CH3C(CH3)N + O → CH3C(CH2)N + OH reaction with all species adsorbed on Mo(110) | rev-vdW-DF2 | length of the breaking C-H bond in the transition state: 1.51 Å | H–O distance in the transition state, forming bond: 1.14 Å | magnitude of the imaginary vibrational wavenumber at the saddle point, slab kept rigid: 922 cm^-1 | Q_ads^TS (Bader, net): -1.86 e | E_ZPE(TS) − E_ZPE(IS): -0.12 eV
α-cristobalite SiO2(101) surface with 4.9 NH2/nm², band of the scissor of NH2 bonded to Si (the lower in wavenumber of 2 such; 4 modes per cell), 1.6 nm² cell | rev-vdW-DF2 (remark: not checked against measurements; one of several forms of this termination) | IR intensity per cell with the field normal to the surface: 89 km/mol
CF2CCHCCF adsorbed on the Al-terminated θ-CuAl2(001) surface | detailed balance with unit sticking on optB88-vdW//rev-vdW-DF2 (remark: the same calculation in rev-vdW-DF2 missed its lab check on binding energies) | lg(k_des/s⁻¹) at T = 200 °C: -29.6 | lg(k_des/s⁻¹) at T = 300 °C: -20.9 | lg(k_des/s⁻¹) at T = 400 °C: -14.9
P42/nmc tetragonal ZrO2, Ca on 6.25% of cation sites, compensating O vacancies on 3.12% of O sites, stress-free, one quasi-random Zr30Ca2O62 cell | r²SCAN+rVV10 | Ca effective coordination number: 7.1 | d_mean(Ca), bond length: 2.370 Å | Zr effective coordination number: 6.7 | d_mean(Zr), bond length: 2.152 Å | O effective coordination number: 3.4 | d_mean(O), bond length: 2.160 Å
gaseous Zr(NMe2)(OH)3⁺, doublet, cation of: (dimethylamido)trihydroxozirconium | ωB97X-D3(BJ) | Hirshfeld charge on Zr: 0.97 e | dimethylamido ligand charge (Hirshfeld): 0.47 e | net Hirshfeld charge per coordinated OH group: -0.15 e | Hirshfeld atomic spin population of zirconium: 0.03 | NMe2 Hirshfeld spin population: 0.95 | Hirshfeld Nα − Nβ for each hydroxo ligand: 0.01
SiI3 on Si-terminated HfSi(210) (b < c < a setting) | rev-vdW-DF2 (remark: an adsorbate has partly split; some starts fell apart, so it may be short-lived) | minimum adsorbate–surface I–Hf distance: 2.84 Å | shortest Si_ads–Si_surf distance: 2.42 Å | maximum I-Si bond length within the adsorbate: 3.01 Å
amorphous oxide with a metal composition of In:Ga:Zn = 2:2:1, O atom (bonded to 2 In and 1 Zn; 3.54 Å from the defect) at interstitial H (charge +1; as a hydroxyl; nearest metals Ga at 2.5 Å, Zn at 2.6 Å, In at 2.8 Å, In at 2.8 Å and In at 3.0 Å) | r²SCAN (remark: such values missed their lab check; a learned potential made the glass) | nuclear quadrupole coupling constant C_Q of ¹⁷O: 4.80 MHz | ηQ: 0.78
Ni2Al3 (P-3m1), Ni on Al's site, the 2d Al site | r²SCAN + defect scattering theory (remark: not checked against measurements) | Δρ0,avg/c in the dilute limit: 22.5 μΩ cm per at.% | a-axis residual resistivity per atomic percent in the dilute limit: 15.9 μΩ cm per at.% | c-axis residual resistivity per atomic percent in the dilute limit: 35.8 μΩ cm per at.%
hexagonal GaN, S interstitial (S_i), in the lowest form on its migration path | GGA-PBEsol (remark: a rival form or path lies close; not checked against measurements) | relaxation volume in charge state 0: 20.1 Å³
a single Mn adatom at a B step (with a triangular microfacet) of Cu(111) | transition-state theory on r²SCAN+rVV10 (remark: this method missed its lab check on barriers; the prefactor is assumed, and may be tenfold off) | push-out rate per path for descending the step at 25 °C: 6.1e+08 s⁻¹ | push-out rate per path for descending the step at 100 °C: 3e+09 s⁻¹ | push-out rate per path for descending the step at 250 °C: 1.8e+10 s⁻¹ | push-out rate per path for descending the step at 400 °C: 4.9e+10 s⁻¹
hydrolytic Si–O cleavage facilitated by aqueous H2PO4⁻ in a Si(OH)2F-OSiH3 cluster representing SiO2, 3 further explicit waters, etchant at 1 mol/L, associative path | LC-ωPBE-D3(BJ)/SMD//B3LYP-D4 (remark: this method missed its lab check) | Gibbs free energy of the reactant complex relative to the separated reactants at 25 °C: -4.5 kJ mol⁻¹ | free energy of the Si–O bond-forming transition state TS1 relative to the isolated reactants at 25 °C: 41.9 kJ mol⁻¹ | free energy of intermediate 1 (adduct) at 25 °C with respect to the separated reactants: 22.6 kJ mol⁻¹ | G_rel of intermediate 2 (adduct, 25 °C, reference: reactants at infinite separation): 27.8 kJ mol⁻¹ | Gibbs energy ΔG at 25 °C of transition state 3 (silicon–oxygen bond cleavage accompanied by hydrogen transfer) referenced to infinitely separated reactants: 48.7 kJ mol⁻¹ | G(product complex) − G(separated reactants) at 25 °C: 12.4 kJ mol⁻¹
free-standing rock-salt (Fm-3m) MgO(100) slab with 7 cation layers, 3×3 cell, bare, doped with 1 Ca for Mg per 79 Å² cell, dopants in the outermost cation layer | LDA on r²SCAN+rVV10 geometries (remark: not checked against measurements) | solution energy (taking up rock-salt CaO and giving off rock-salt MgO): -0.147 eV per Ca | Δ(E_vac,near − E_vac,far) on doping (faces near to and far from the dopants): -0.38 eV